We ran DFT-r2SCAN on Pb1 Pr1 Rh2 [Pmma] and found that its shear modulus is 36 GPa and its Young's modulus is 95 GPa.
When Bi2 O1 Y2 [C2/m] is calculated with r²SCAN+rVV10, the shear modulus is 30 GPa and the Young's modulus is 78 GPa.
We ran DFT-r2SCAN on Ag3 Ba4 In1 [Pmm2] and found that its shear modulus is 10 GPa and its Young's modulus is 25 GPa.
We ran r²SCAN+rVV10 on Al1 Zr3 [Pm-3m] and found that its shear modulus is 60 GPa and its Young's modulus is 152 GPa. In experiments on it, the Young's modulus is 135 GPa (L1_2).
When Au1 Cu3 Ga4 Te8 [P1] is calculated with r²SCAN+rVV10, the shear modulus is 26 GPa and the Young's modulus is 68 GPa.
We ran DFT-PBEsol on Hf2 Nb2 Rh1 [I4/mmm] and found that its shear modulus is 61 GPa and its Young's modulus is 162 GPa.
We ran r²SCAN+rVV10 on AgCuZnSiTe4 [I-4] and found that its shear modulus is 22 GPa and its Young's modulus is 59 GPa.
When Ga1 Mn1 Ni2 [I4/mmm] is calculated with DFT-r2SCAN, the shear modulus is 69 GPa and the Young's modulus is 183 GPa.
We ran DFT-r2SCAN on P6 Pt4 Sr1 [C2/c] and found that its shear modulus is 79 GPa and its Young's modulus is 202 GPa.
When Cl2 Ge1 S1 [Pnna] is calculated with r²SCAN+rVV10, the shear modulus is 6 GPa and the Young's modulus is 13 GPa.
When Ca1 O6 Si1 Te1 [P312] is calculated with DFT-r2SCAN, the shear modulus is 71 GPa and the Young's modulus is 180 GPa.
When Zr4AlN2 [Cmcm] is calculated with DFT-PBEsol, the shear modulus is 98 GPa and the Young's modulus is 247 GPa.
When Sc3Mo2Ge3 [P63/mcm] is calculated with DFT-r2SCAN, the shear modulus is 84 GPa and the Young's modulus is 208 GPa.
When Co1 Cs2 O3 [Cmcm] is calculated with r²SCAN+U, the shear modulus is 14 GPa and the Young's modulus is 36 GPa.
We ran DFT-PBEsol on Pb3 Sc5 [P63/mcm] and found that its shear modulus is 49 GPa and its Young's modulus is 121 GPa.
We ran DFT-r2SCAN on In1 Mo3 Te3 [P63/m] and found that its shear modulus is 21 GPa and its Young's modulus is 53 GPa.
We ran DFT-r2SCAN on Ag3 Te3 Y1 [R-3] and found that its shear modulus is 17 GPa and its Young's modulus is 45 GPa.
We ran DFT-r2SCAN on Ba2 O6 Sb1 Tb1 [Fm-3m] and found that its shear modulus is 86 GPa and its Young's modulus is 215 GPa.
When AgInS2 [P-4m2] is calculated with r²SCAN+rVV10, the shear modulus is 14 GPa and the Young's modulus is 39 GPa.
When Mg1 O5 V2 [Cmcm] is calculated with DFT-r2SCAN, the shear modulus is 41 GPa and the Young's modulus is 110 GPa.
When Mg2CuAg [P4/mmm] is calculated with DFT-r2SCAN, the shear modulus is 37 GPa and the Young's modulus is 94 GPa.
We ran r²SCAN+rVV10 on ZrSn2 [Fddd] and found that its shear modulus is 64 GPa and its Young's modulus is 157 GPa.
We ran r²SCAN+rVV10 on Sc3CuAl3Ge2 [P-62m] and found that its shear modulus is 69 GPa and its Young's modulus is 170 GPa.
We ran r²SCAN+U on Cu3Co3Te2O12 [I213] and found that its shear modulus is 60 GPa and its Young's modulus is 160 GPa.
When Al4 Hg1 P4 Se1 [R3m] is calculated with r²SCAN+rVV10, the shear modulus is 41 GPa and the Young's modulus is 105 GPa.
We ran r²SCAN+rVV10 on As1 In2 Na1 Se2 [I-4m2] and found that its shear modulus is 10 GPa and its Young's modulus is 27 GPa.
We ran DFT-r2SCAN on Fe1 Ni1 V6 [Pm-3] and found that its shear modulus is 107 GPa and its Young's modulus is 273 GPa.
We ran DFT-r2SCAN on C1 Hf1 N1 Ti1 [R3m] and found that its shear modulus is 195 GPa and its Young's modulus is 470 GPa.
When Cu1 In2 Mn2 Pd3 [R3m] is calculated with DFT-r2SCAN, the shear modulus is 41 GPa and the Young's modulus is 110 GPa.
When Hf1 Pt1 Zn2 [Fm-3m] is calculated with DFT-r2SCAN, the shear modulus is 42 GPa and the Young's modulus is 117 GPa.
We ran DFT-r2SCAN on Ca1 La2 O6 Sn1 [R-3] and found that its shear modulus is 56 GPa and its Young's modulus is 143 GPa.
We ran r²SCAN+rVV10 on Os1 Sb1 Te1 [P21/c] and found that its shear modulus is 89 GPa and its Young's modulus is 218 GPa.